ZrTi2Ir2In3 (Amm2); r2SCAN; absolute value of eQV_zz/h at the titanium nucleus 31.0 MHz; highest Ti NQR frequency 6.52 MHz
RbBrF6 (R-3m); r2SCAN; absolute value of eQV_zz/h at the bromine nucleus 7.51 MHz; highest Br NQR frequency 3.75 MHz; Vzz(F) 20.2 ×10²¹ V/m²; electric field gradient asymmetry η at the fluorine nucleus 0.07
NbAsPCl13 (Cmc21); r²SCAN+rVV10; absolute value of eQV_zz/h at the arsenic nucleus 130 MHz; highest As NQR frequency 65.4 MHz; Vzz(P) -0.31 ×10²¹ V/m²; electric field gradient asymmetry η at the phosphorus nucleus 0.69
TiMoB (Cmcm); r2SCAN; absolute value of eQV_zz/h at the molybdenum nucleus 1.28 MHz; highest Mo NQR frequency 0.344 MHz; Vzz(B) 0.04 ×10²¹ V/m²